DFT results

Formula	Symmetry	Case	Method	Remark	Surface energy [J/m2]
Sc2HfIn(1 1 0) surface	#123	9.2-Å-thick slab	mBEEF	doubtful: it includes the strain energy of another functional's geometry	1.19
Cd2HgZn2S5(0 1 0) surface	#8	7.9-Å-thick slab	LDA	doubtful: it includes the strain energy of another functional's geometry	0.49
Ti2Ni2GeSi	Pmc21	(010) surface, 21.1 Å film	vdW-DF-cx	doubtful: it includes the strain energy of another functional's geometry	2.74
LuCuIn	P-62m	(10-10) surface, 12.6 Å film	BEEF-vdW	doubtful: it includes the strain energy of another functional's geometry	1.31
Ni2CuAl5(11-20) surface	#160	6.9-Å-thick slab	MACE-MPA-0 (machine-learned potential)	-	1.20
La4Zn2In	R-3m	(0001) surface, 8.4 Å film	r2SCAN	-	0.73
MgZnGa(1 1 0) surface	#12	11.1-Å-thick slab	HSE06	doubtful: it includes the strain energy of another functional's geometry	0.92
InGa3PAs3(0 1 0) surface	#1	8.1-Å-thick slab	PBEsol	-	0.63
InAuZrTe3(0 1 0) surface	#63	7.5-Å-thick slab	PET-OMat-S (machine-learned potential)	-	0.05
Cu2NiO3(1 0 0) surface	#59	5.9-Å-thick slab	PBEsol	not the ground state; doubtful	0.80
Zr3Fe2Rh(1 1 0) surface	#123	9.0-Å-thick slab	SevenNet-l3i5 (machine-learned potential)	-	1.48
Pd4Au2Cu5(0 0 1) surface	#12	11.6-Å-thick slab	PBEsol	-	1.68
rubidium metavanadate (RbVO3)	#57	(0 1 0) slab, 17.0-Å-thick slab	PBEsol	-	0.22
Bi2Si2O7	C2/m	(110) surface, 11.1 Å film	PBEsol	-	0.63
YZr3	P63/mmc	(10-11) surface, 7.7 Å film	PBEsol	-	1.49
TaNiGe	Pnma	(001) surface, 14.2 Å film	TM	doubtful: it includes the strain energy of another functional's geometry	2.99
K2HgCl4	C2/m	(010) surface, 4.2 Å film	HSE06	-	0.07
Ag2CdGeSeTe3(0 1 0) surface	#8	13.3-Å-thick slab	PBEsol+D3	doubtful: it includes the strain energy of another functional's geometry	0.59
KRuTeO6(11-20) surface	#149	7.8-Å-thick slab	r2SCAN	not the ground state	0.59
NbVC(1 0 0) surface	#62	15.7-Å-thick slab	SevenNet-l3i5 (machine-learned potential)	-	2.88
GaSnBi(1 1 0) surface	#107	12.2-Å-thick slab	HSE06	doubtful: it includes the strain energy of another functional's geometry	0.33
ordered Mg0.5Zn0.5Sc(1 1 0) surface	#123	7.0-Å-thick slab	PBEsol	-	1.26
TaIr5(0 1 0) surface	#65	17.4-Å-thick slab	vdW-DF2	-	1.96
Cu2ZnAl2(1 0 0) surface	#59	6.1-Å-thick slab	PBEsol	-	1.40